Computed values

At the r²SCAN+rVV10 level, the reaction PH3 → PH2* + H* (with the H going to the surface's O) on a-HfO₂ with an OH site density of 6.7 sites/nm² (surface cell area 1.19 nm²) (remark: one patch of a glass that a learned potential made; other bonds change too) shows a H-O distance at the transition state (a bond that the reaction forms) of 1.21 Å, a P-Hf distance at the transition state (a bond that the reaction forms) of 2.81 Å, a P-H distance at the transition state (a bond that the reaction breaks) of 1.77 Å, a lower bound on the transition state's imaginary frequency of 771 cm-1 and a zero-point correction to the transition-state energy (relative to the separated reactants) of -0.01 eV. According to rev-vdW-DF2, the band of the bend of SiH bonded to C and two Si (the 3rd highest in wavenumber of 3 such; one mode per cell) at the reacting site after the step Si2H6(g) → Si2H5* + H* (at the two atoms of one dimer (bare Si and bare C)) on clean Si(001)-(2×1) surface (2.4 nm² surface cell) (remark: not checked against measurements; the product may have lower forms) has an infrared intensity (per cell, field normal to the surface) of 0.0 km/mol. According to r²SCAN on r²SCAN+rVV10 geometries, the adsorbed product of the step O-H* + Hf(NEt2)4 → O-Hf(NEt2)3* + HNEt2 on α-cristobalite SiO2(101) with 4.9 single silanols per nm² (coverage 0.61 per nm²) (remark: the product may have lower forms) has a shift of the vacuum level by the adsorbate (relative to the adsorbate-free surface) of -0.45 eV. According to r²SCAN+rVV10, an inhibitor layer of butanal (bound by butanal → C4H7O* + ½ H2) on clean TiN(100) (1.78 nm² surface unit cell, packing density 0.6 molecules/nm²) has a work function of 3.02 eV. According to LAK on r²SCAN geometries, an O atom (bonded to 3 Ga; 1.78 Å from the defect) at interstitial H (charge +1; as a hydroxyl; nearest metals Ga at 2.3 Å, Ga at 2.4 Å, Ga at 2.5 Å, Ga at 2.8 Å and Ga at 3.4 Å) in In-Ga-O in the amorphous phase (In:Ga at. ratio 1:5) (remark: such values missed their lab check; a learned potential made the glass; includes a lasting rearrangement of the glass) has a quadrupole coupling C_Q of ¹⁷O of 4.03 MHz. According to r²SCAN+rVV10, a free-standing Hf₀.₅Zr₀.₅O₂ slab (parent phase: polar orthorhombic Pca21, orientation: (101), cation layers: 8) (polar axis: c, cation order: alternating Hf/Zr planes, in-plane lattice: relaxed, areas: as cut, adsorbates: none, face labels: by as-cut polarization) (remark: not checked against measurements; the film left that phase as it relaxed, and what it became depends on the search; the k-mesh can miss a band edge) has an ionisation energy (polarization's positive face) of 7.12 eV, an ionisation energy (polarization's negative face) of 6.92 eV, an electron affinity (polarization's positive face) of 2.96 eV, an electron affinity (polarization's negative face) of 2.76 eV and a computed band gap (counting any surface states) of 4.16 eV. According to r²SCAN+rVV10//rev-vdW-DF2, the reaction Ru(cod)(CO)3(g) + 19/2 O2(g) → Ru(s) + 11 CO2(g) + 6 H2(g) (cod: 1,5-cyclooctadiene) (remark: this method missed its lab check, putting depositions too far uphill) has an electronic reaction energy of -37.28 eV, a reaction free energy with each gas at 1 bar (200 °C) of -41.72 eV, a reaction free energy with each gas at 1 bar (300 °C) of -42.46 eV and a reaction free energy with each gas at 1 bar (400 °C) of -43.22 eV. According to LAK, LaPt₂B [P6₂22] (r2SCAN-relaxed structure) has a mean Fermi velocity of 4.56 ×10⁵ m/s. According to PBEsol ΔSCF on HSE06+D3(BJ) geometries, a Hf atom (bonded to 5 O at 1.93 to 2.42 Å and 1 S at 2.92 Å; 1.4 Å into the amorphous HfO2 from the interface) in a stack of single-layer MoS₂ with an amorphous HfO₂ overlayer (remark: atoms' shifts narrowly missed their lab check; one small model of the interface; the frozen core made Hf's shifts 21% too large in test molecules) has a core-level Hf 4f binding-energy shift (relative to the mean line inside the amorphous HfO2) of -0.17 eV, an initial-state part of the Hf 4f shift (relative to the mean line inside the amorphous HfO2) of -0.14 eV and a final-state (screening) part of the Hf 4f shift (relative to the mean line inside the amorphous HfO2) of -0.03 eV. At the LAK on r²SCAN geometries level, an O atom (bonded to 3 In and 1 Ga; to 2 In and 1 Ga without the defect; 3.96 Å from the defect) at an O vacancy (charge 0; the missing O was bonded to 1 Ga and 2 Zn; nearest metals Ga at 1.5 Å, Zn at 1.5 Å, Zn at 2.2 Å, Ga at 3.2 Å and Ga at 3.6 Å) in amorphous InGaZnO₄ (remark: such values missed their lab check; a learned potential made the glass) shows a quadrupole coupling C_Q of ¹⁷O of 2.80 MHz. At the ωB97M-V//PBE0-D3(BJ) level, the gas-phase reaction Cu(NEt2) → Cu + NEt2 (remark: not checked against measurements) shows a bond dissociation enthalpy at 298 K of 193.5 kJ/mol, a Gibbs energy of reaction at 298 K and 1 bar of 155 kJ/mol, a Gibbs energy of reaction at 500 K and 1 bar of 128 kJ/mol and a Gibbs energy of reaction at 700 K and 1 bar of 103 kJ/mol. At the DFT-r2SCAN level, Zr on Al's site in alpha-Al2O3 [R-3c] (in its lowest form at each charge) (remark: the supercell may bias an open shell's anisotropy; not checked against measurements) shows a lowest principal value of the elastic dipole (positive if it expands the crystal) (charge -1, Fermi level at the valence band top) of 13.6 eV, a middle principal value of the elastic dipole (positive if it expands the crystal) (charge -1, Fermi level at the valence band top) of 28.6 eV and a highest principal value of the elastic dipole (positive if it expands the crystal) (charge -1, Fermi level at the valence band top) of 28.6 eV. At the r²SCAN+rVV10 level, the reaction H2Se(g) → SeH* + H* (dissociative adsorption) at the two atoms of one dimer (bare Ge and bare Ge) on otherwise H-passivated Ge(001)-2×1 surface (2.56 nm² supercell) shows a zero-point correction to the activation barrier (from the adsorbed state) of -0.06 eV, a zero-point correction to the transition-state energy (relative to the separated reactants) of 0.01 eV, a zero-point correction to the adsorption energy before reaction of 0.06 eV and a zero-point correction to the reaction energy (from the separated reactants to the product) of 0.06 eV. At the scalar-relativistic Hartree-Fock level, an isolated Rb⁰–Bi⁰ atom pair (ΔE = E_pair − ΣE_atom, lowest electronic state identified) (remark: not checked against measurements; lacks spin-orbit coupling, which matters here) shows an interaction energy (1.1 Å apart) of 196.4 eV, an interaction energy (1.2 Å apart) of 134.6 eV, an interaction energy (1.3 Å apart) of 93.97 eV, an interaction energy (1.4 Å apart) of 66.42 eV, an interaction energy (1.5 Å apart) of 47.35 eV and an interaction energy (1.6 Å apart) of 34.00 eV. At the DFT-r2SCAN level, wurtzite Al0.67Sc0.33N with Ga on 8.33% of the cation sites ((0001) film at +1% biaxial strain, one quasi-random Al28Sc16Ga4N48 cell) (remark: the same calculation in r2SCAN+rVV10 missed its lab check) shows an optical permittivity perpendicular to c of 5.07 and an optical permittivity along c of 5.32. According to DFT-r2SCAN, an O atom (bonded to 2 In and 2 Zn; 3.74 Å from the defect) at an O vacancy holding two H (charge 0; as two H on metals; the missing O was bonded to 2 In and 2 Zn; nearest metals In at 2.1 Å, Zn at 2.2 Å, Zn at 2.3 Å, In at 2.3 Å and Zn at 3.3 Å) in In-Zn-O in the amorphous phase (In:Zn at. ratio 2:1) (remark: not checked against measurements; a learned potential made the glass; with the core hole its sign may differ) has an initial-state O 1s binding-energy shift (relative to its element's mean in the defect-free film) of -0.03 eV and an initial-state O 1s binding-energy shift (relative to the same atom without the defect) of -0.28 eV. At the transition-state theory on rev-vdW-DF2//r²SCAN+rVV10 level, MoO2Cl2 adsorbed on a full inhibitor layer of acetic acid (bound by AcOH → C2H3O2* + ½ H2; 6.8 per nm²), less one molecule per cell, on bare Co(0001) surface (surface cell area 1.47 nm²) (remark: not checked against measurements; the inhibitors move aside, over an unknown barrier; with estimated vibrations) shows a Arrhenius activation energy of molecular desorption (400 °C) of 1.11 eV, a log10 of the rate constant of molecular desorption in s⁻¹ (250 °C) of 6.5, a log10 of the rate constant of molecular desorption in s⁻¹ (400 °C) of 8.9 and a log10 of the rate constant of molecular desorption in s⁻¹ (550 °C) of 10.4. At the ωB97M-V//ωB97X-D3(BJ) level, Cl⁺ elimination from NbCl₅(CO)⁺ in vacuum to yield NbCl₄(CO) (remark: not checked against measurements) shows a dissociation energy at 0 K of 5.68 eV. At the PBEsol + SOC + Landauer transport level, the Σ9 (114)[1-10] symmetric tilt grain boundary in rock-salt TaC (remark: the same calculation in r2SCAN missed its lab check on pure metals' clean boundaries) shows a specific resistance of 1.74 fΩ m², a mean electron reflection probability of 64.2 % and a Landauer conductance per area of 0.3683 ×10¹⁵ S/m². According to PW6B95-D3(BJ)//ωB97X-D3(BJ), gaseous Ir(CH3O)F5 (remark: the doublet is spin-contaminated, so the true gap may be twice this; strong spin-orbit coupling is left out) has an energy of the doublet relative to the quartet of 33.3 kJ/mol. At the ωB97X-D3(BJ) level, gaseous Ta(SiMe3)F4⁻ (doublet, anion of: tetrafluoro(trimethylsilyl)tantalum) shows a Ta-Si distance of 2.581 Å, a shortest Ta-F distance (center to ligand) of 1.947 Å, a longest Ta-F distance (center to ligand) of 1.958 Å, a smallest F-Ta-F angle of 84 degrees, a largest F-Ta-F angle of 161 degrees and a smallest F-Ta-Si angle of 87 degrees. At the scalar-relativistic Hartree-Fock level, an isolated K⁰–Cd⁰ atom pair (ΔE = E_pair − ΣE_atom, lowest electronic state identified) (remark: not checked against measurements) shows an interaction energy (2 Å apart) of 5.901 eV, an interaction energy (2.2 Å apart) of 3.664 eV, an interaction energy (2.4 Å apart) of 2.312 eV, an interaction energy (2.6 Å apart) of 1.465 eV, an interaction energy (2.8 Å apart) of 0.924 eV and an interaction energy (3 Å apart) of 0.578 eV. According to PBE0-D3(BJ), the gas-phase reaction ReCp(CO)2(PF3) → ReCp(CO)2 + PF3 (remark: not checked against measurements) has a bond dissociation enthalpy at 298 K of 290.9 kJ/mol and a reaction entropy at 298 K and 1 bar of 170 J/(mol K). According to r²SCAN+rVV10, an MFM capacitor at 0 V (ferroelectric: Pca21 HfO₂ (001), both electrodes: Co-terminated CoSi₂ (001)) (8 cation layers, fluorite (C1) CoSi₂ pseudomorphic to the film, single ferroelectric domain, abrupt junctions, P relative to centrosymmetric cubic fluorite) (remark: not checked against measurements) has a lower principal strain of the electrode to fit the film (positive if tensile) of -5.6 % and a higher principal strain of the electrode to fit the film (positive if tensile) of -1.6 %. At the r²SCAN+rVV10 level, the etch step (*N)2(*NH)Si(OH) + HF(g) + H2O(g) → (*N)2(*NH)SiF + H2O(g) + H2O(g) (HF replacing OH, with H2O as the proton's relay) on β-Si₃N₄(0001) surface with 6.0 NH₂ groups and 6.0 NH groups per nm² (cell area 1.50 nm²) (remark: not checked against measurements) shows a co-adsorption energy of both molecules before reaction (negative if bound) of -1.37 eV, a reaction energy (from the separated reactants to the separated products) of -0.28 eV, a reaction energy (from the separated reactants to the adsorbed products, before desorption) of -1.36 eV and a desorption energy of both gaseous products of 1.09 eV. At the ωB97M-V/C-PCM//B3LYP-D4 level, the aqueous cleavage of the Si-O bond of SiF2-O in the ring SiF2O(SiH2O) (a cluster model of strained SiO2) by F⁻ (associative pathway, 3 additional explicit waters, etchant concentration 1 mol/L) (remark: this method missed its lab check; the change with temperature is unreliable; rough, as its top isn't a saddle) shows a log10 of the Eyring rate per bond in s⁻¹ (80 °C, 1 mol/L of etchant) of 5.0. At the DFT-PBEsol level, interstitial boron in copper [Fm3̄m] (at the global minimum of its migration energy profile) (remark: this method missed its lab check) shows a relaxation volume of 9.7 Å³. According to RPBE//rev-vdW-DF2, SiI₂CH₃ adsorbed on the Mo (110) facet (remark: the same calculation in rev-vdW-DF2 missed its lab check) has a formation energy (against CH4(g), SiH4(g), HI(g) and H2(g)) of -1.23 eV. According to BEEF-vdW on rescaled rev-vdW-DF2 geometries, substitutional Mo at the Al site 2.5 Å below the Al/Sc-terminated Al₃Sc(111) surface (remark: the same calculation in rev-vdW-DF2 missed its lab check on pure metals) has a substitution energy (Mo taken from solid Mo, Al returned to solid Al) of 0.91 eV and a segregation energy (from the like site 4.9 Å deep, negative if this site is favored) of -0.09 eV. At the harmonic transition-state theory on RPBE//rev-vdW-DF2 level, the breakup of surface-bound C₂H₄ into surface-bound CH₂CH and H fragments on (021)-oriented, Si-terminated C49 TiSi₂ (crystal axes chosen so that a < c < b) shows a log10 of the forward rate constant in s⁻¹ (200 °C) of 3.2, a log10 of the forward rate constant in s⁻¹ (300 °C) of 4.9, a log10 of the forward rate constant in s⁻¹ (400 °C) of 6.1, a log10 of the backward rate constant in s⁻¹ (300 °C, per site at unit coverages) of 4.7 and a log10 of the reaction probability per collision from the gas (300 °C) of -7.8. At the optB88-vdW//rev-vdW-DF2 level, the reaction Rh(cyclo[CCHCHCHCH])* → Rh* + cyclo[CCHCHCHCH]* on Si-terminated MnP-type RhSi(011) (axes b < a < c) (remark: the same calculation in rev-vdW-DF2 missed its lab check; the saddle has no imaginary mode on a rigid slab) shows an activation barrier from the adsorbed reactant of 1.58 eV. According to ωB97M-V without VV10//ωB97X-D3(BJ), gaseous ZnH(OEt) (name: ethoxohydridozinc) has a dipole moment of 1.24 D.